First-principles data

* gaseous ZrPh(OMe)3⁺, doublet, rearranged, cation of: trimethoxo(phenyl)zirconium: ωB97X-D3(BJ) Hirshfeld charge on the Zr atom 0.79 e, Hirshfeld spin population on the Zr atom 0.01